Computed values

When an O atom (bonded to 3 Al at 1.72 to 1.88 Å; 1.8 Å from the defect's centre; 3.2 Å into the amorphous Al2O3 from the interface) at an O vacancy (charge +2; 2.0 Å into the amorphous Al2O3 from the interface) in a stack of a-ZrO2 on a-Al2O3 is calculated with DFT-HSE06 (remark: one small model of the interface; includes a wider rearrangement of the stack), the q_IAO(O) in the ground state is -0.89 e.
We ran LAK on r2SCAN geometries on an H atom (of a hydroxyl; nearest O at 0.972 and 2.36 Å; its O has In at 2.17 Å (which has 6 O), In at 2.21 Å (6 O), In at 2.63 Å (5 O)) at an O vacancy with two H 2.2 and 4.7 Å away (charge +2; as one H on metal and a hydroxyl; the missing O was bonded to 2 In, 1 Ga and 1 Zn; the metals nearest to the vacant site are Zn at 2.0 Å, Ga at 2.1 Å, In at 2.5 Å, In at 2.9 Å and Ga at 3.2 Å) in In-Ga-Zn oxide (amorphous, 1:2:1 metal atomic ratio) (remark: such values missed their lab check, which had only other elements; a learned potential made the glass) and found that its C_Q (e²qQ/h) of ²H is 0.283 MHz and its EFG asymmetry parameter η is 0.02.
When the band of the symmetric N-C stretch of CH3 bonded to N (3 modes per cell) at the reacting site after the step Si-H* + Hf(NMe2)4 → Si-Hf(NMe2)3* + HNMe2 on Si0.5Ge0.5(100)-(2×1), with one H on each dimer atom (1.2 nm² cell) is calculated with rev-vdW-DF2 (remark: not checked against measurements; one random arrangement of the alloy; the product may have lower forms), the IR intensity per cell with the field normal to the surface is 13 km/mol.
When the band of the antisymmetric deformation of CH3 bonded to C (2 modes per cell) at the reacting site before the step Et* → CH2=CH2* + H* (earlier: Et is adsorbed alone) on bare Ru(0001) (1.0 nm² cell) is calculated with rev-vdW-DF2 (remark: not checked against measurements), the IR intensity per cell with the field normal to the surface is 1.6 km/mol.
When the solution-phase reaction S(O)2(OH)(OOH) + GeH(GeH3)3 → H2SO4 + Ge(OH)(GeH3)3 (solvent: water) (purely implicit solvation in pure water, undissociated molecules at 1 M) is calculated with ωB97M-V/SMD//B3LYP-D4 (remark: checked against only a few measurements), the ΔG_rxn at 25 °C is -370.5 kJ mol⁻¹ and the electronic energy difference ΔEel (products minus reactants) is -375.1 kJ mol⁻¹.
We ran DFT-r2SCAN on NiGe [#62] (MnP structure with b < a < c, under uniaxial tensile stress in the [100] direction) and found that its ε_trans (⊥ load, ⊥ [010]) at ε_axial = +1% is -0.2 %, its ε_trans (⊥ load, ⊥ [010]) at ε_axial = +2.5% is -0.1 %, its ε_trans (⊥ load, ⊥ [010]) at ε_axial = +5% is -0.2 %, its ε_trans (⊥ load, ⊥ [010]) at ε_axial = +7.5% is -0.1 %, its ε_trans (⊥ load, ⊥ [010]) at ε_axial = +10% is 0.0 % and its ε_trans (⊥ load, ⊥ [010]) at ε_axial = +12.5% is 0.1 %.
When an ordered monolayer of the aminosilane C8H21NSi (O-H* + R-SiMe2(NMe2) → O-SiMe2R* + HNMe2, R = butyl) on Si(111), with one OH on each top Si atom is calculated with optB88-vdW on rev-vdW-DF2 geometries (remark: not checked against measurements; a small difference, which magnifies errors), the ΔE per added molecule (2.23 → 2.61 molecules/nm², ΔE < 0 favorable) is -1.2 eV and the ΔE per added molecule (2.61 → 3.13 molecules/nm², ΔE < 0 favorable) is 0.8 eV.
When the reaction O-H* + Hf(NMe2)4 → O-Hf(NMe2)3* + HNMe2 (first ligand exchange) on GaAs(110) fully covered by OH on the top Ga sites and H on the top As sites, one per site (periodic surface cell, 1.35 nm²) is calculated with ωB97M-V//r2SCAN+rVV10 (remark: not checked against measurements; a more strongly bound state lies off this path), the energy of adsorption before reaction, with negative values for bound states is -1.23 eV.
When a surface Ta atom (bonded to 5 N, and to Si of the adsorbate; 0.5 Å below the adsorbate-free surface's top heavy atom) beside intact adsorbed SiHCl3 on uncovered, distorted (100) face of TaN in its cubic phase (adsorbed at an areal density of 0.65/nm²) is calculated with r2SCAN on r2SCAN+rVV10 geometries (remark: the thin slab distorts; the surface is metastable, as it has a lower form; partly dissociated, with a bond stretched by over 18%; at best metastable, as a reacted form is lower), the ground-state q_Bader(Ta) is 1.75 e and the atoms-in-molecules (AIM) charge on Ta with the core vacancy present and its charge counted is 1.23 e.
When the reaction MoOCl4* → MoOCl3* + Cl* on Mo(110) precovered with 14.3 Al per nm² (1.12 nm² cell) is calculated with rev-vdW-DF2 (remark: this method missed its lab check on clean surfaces' barriers; the clean surface's value is doubtful), the ΔΔE_TS (covered − clean, each vs. gas phase) is 2.08 eV.
We ran BEEF-vdW on rev-vdW-DF2 geometries on an ordered monolayer of the sulfonic acid C18H38O3S (R-SO3H → RSO3* + ½ H2, R = octadecyl) on bare Ta(110) (5.21 molecules per nm², 2 per cell) (remark: this kind of calculation missed its lab check; such changes were mostly too negative) and found that its WF shift vs. uncoated substrate is -3.00 eV.
When a Mg dopant on a Si site complexed with a B dopant on a Si site (Mg_Si–B_Si) in beta-Si3N4 [#176] (charge 0, spin 1/2, about C1 symmetry, nucleus: B with 3 N at 1.48 to 1.50 Å, part of the defect, 2.75 Å from the atom with the most spin) is calculated with r2SCAN on HSE06 geometries (remark: in a test radical the isotropic part was over 25% off the all-electron value), the isotropic ¹¹B hyperfine coupling constant is -0.10 MHz and the A_dip(¹¹B) (A∥ = A_iso + 2A_dip) is 0.77 MHz.
When the reaction Al(N(CH3)2)3Cl* → Al(N(CH3)2)3* + Cl* on Al-terminated Ni2Al3(10-11) is calculated with harmonic transition-state theory on optB88-vdW//rev-vdW-DF2 (remark: the same calculation in rev-vdW-DF2 missed its lab check on barriers), the log10(kf/s⁻¹) at 200 °C is 5.2, the log10(kf/s⁻¹) at 300 °C is 6.8, the log10(kf/s⁻¹) at 400 °C is 7.9 and the common logarithm of the rate constant of the back reaction in s⁻¹ per site, at 300 °C and unit coverages is 0.7.
When vacancy-assisted Ag migration in Al2Au [#225] (on the Al sublattice, in a pair with one Al vacancy) is calculated with optB86b-vdW on r2SCAN geometries (remark: the same calculation in r2SCAN missed its lab check), the diffusion activation energy at constant vacancy concentration is 0.82 eV.
When Mo substituting for Ru at the RuAl(110)/Ta-terminated WC-type TaN(0001) coincidence interface (one solute per 1.51 nm² of interface, lattice-matched at 6:10 surface cells with a 24.7° twist, mismatch strain of 1.6% and -0.5% taken up by TaN) is calculated with DFT-r2SCAN (remark: not checked against measurements; an idealized interface, with no sites tried inside the TaN; its electronic state is unsure; the host has moments that may be an artifact; the conductor would break within itself first), the E_seg^surf for solute left on TaN after separation (reference: substitutional site in bulk RuAl, negative if bound) is 0.30 eV.
When GaSb [#216] (uniaxial tension along [111] superimposed on a constant hydrostatic pressure of 8 GPa, other stress components relaxed, stress and strain relative to the hydrostatic state) is calculated with DFT-r2SCAN, the min. Ga-Sb distance at max. stress (neighbors defined at zero strain) is 2.61 angstrom and the longest Ga-Sb distance at maximum stress among pairs that are neighbours in the undeformed lattice is 2.87 angstrom.